DFT results

r²SCAN+rVV10 gives rhombohedral YOF [R-3m] an electrons' least distance to the next band, among the states near their edge of 1.53 eV, a holes' least distance to the next band, among the states near their edge of 0.37 eV, a distance from the electrons' edge to the other spin's of 0.00 eV and a distance from the holes' edge to the other spin's of 0.00 eV.